{"compound": "MgZnO2", "space_group": "R-3m", "system": "(0001) in-plane biaxial strain of -2%", "method": "rigid-ion Morse (force field)", "volume per atom [Å³ per atom]": 9.0}
{"compound": "TiV3O8", "space_group": "P2/m", "system": "(001) in-plane biaxial strain of -2.25%", "method": "GGA-PBEsol", "unit cell dimension a [Å]": 4.450, "b lattice parameter [Å]": 2.779, "unit-cell parameter c [Å]": 9.366, "mass per unit volume [g/cm³]": 4.711, "mean nearest-neighbor separation [Å]": 1.893, "shortest bond length from V to its first coordination sphere [Å]": 1.878}
{"compound": "shandite-type Co3Sn2S2", "system": "FM state", "method": "PBE+D2", "remark": "doubtful: it includes the strain energy of another functional's geometry", "formation energy per atom [eV per atom]": -0.42}
{"compound": "MnSe", "space_group": "I-4m2", "system": "(110) in-plane biaxial strain of +2%", "method": "HSE06", "largest atomic spin magnetic moment [μB]": 4.335}
{"compound": "Ru2RhPt", "space_group": "P3m1", "system": "-2.4% axial strain in the [1-100] direction", "method": "SevenNet-0 (machine-learned potential)", "strain energy Es [meV/atom]": 3.900, "stress along the uniaxial loading direction (positive for tension) [GPa]": -3.416}
{"compound": "Mg2SnGeO4", "space_group": "Cm", "system": "-1% axial strain in the [100] direction", "method": "LDA", "calculated minimum direct energy gap [eV]": 2.034}
{"compound": "Sr2ZrMnO6", "space_group": "P4/mmm", "method": "GGA-PBE", "remark": "not the ground state", "VRH shear modulus G [GPa]": 99.28, "E_Hill [GPa]": 246.6, "elastic stiffness constant C11 [GPa]": 297.6, "elastic stiffness constant C12 [GPa]": 112.6, "elastic stiffness constant C13 [GPa]": 82.02, "elastic stiffness constant C33 [GPa]": 287.7}
{"compound": "Na2TaVO6", "space_group": "Fm-3m", "system": "pressurized to 12 GPa", "method": "GGA-PBEsol", "unit cell dimension a [Å]": 7.530, "mass per unit volume [g/cm³]": 5.817, "mean nearest-neighbor separation [Å]": 2.005, "mean distance between the vanadium site and the 6 closest atoms [Å]": 1.826}
{"compound": "SnGeO4", "space_group": "Pnc2", "system": "(001) in-plane biaxial strain of -1.5%", "method": "r²SCAN", "strain energy Es [meV/atom]": 6.491, "average in-plane normal stress (+ tensile, − compressive) [GPa]": -6.146}
{"compound": "YSc3In2N6", "space_group": "Cm", "system": "-2.25% axial strain in the [100] direction", "method": "GGA-PBE", "volume per atom [Å³ per atom]": 12.5}
{"compound": "InGa3Te4", "space_group": "P3m1", "system": "uniaxial ε_[1-100] = +1.5%, ε⊥ = 0", "method": "HSE06@PBE", "calculated minimum direct energy gap [eV]": 0.651}
{"compound": "RbKCu2O4", "space_group": "Amm2", "system": "(001) in-plane biaxial strain of +0.8%", "method": "GGA-PBEsol", "volume per atom [Å³ per atom]": 18.6}